compound; space group; method; result
Ga4AlAs5; Imm2; HLE17; effective mass of electrons 0.06 mₑ
SrMgAu2Sn; I-4m2; optB86b-vdW; average volume per atom 24 Å^3/atom